## Mo2SSe2Te [P3m1], Bi substituting for Te, 1 in 4
DD-RSH-CAM results
remark: doubtful: a missing or small moment may come from starting with too little spin, or none
net magnetic moment of the simulation cell (spin only): 0.000 μB
largest atomic spin magnetic moment: 0.000 μB

## triclinic strontium magnesium molybdate, Cl_O defect (site 1 of 3), 1/24 substitution
r2SCAN results
remark: doubtful
net magnetic moment of the simulation cell (spin only): 1 μB

## SrNi2As2O8 [R-3], neutral As-on-Ni antisite, 52-atom cell
PBEsol results
net magnetic moment of the simulation cell (spin only): 13 μB
largest atomic spin magnetic moment: 1.537 μB

## NaScAs2O7 [No. 5], Sn_As defect, 25% Sn doping
optB88-vdW results
net magnetic moment of the simulation cell (spin only): 1 μB
largest atomic spin magnetic moment: 0.557 μB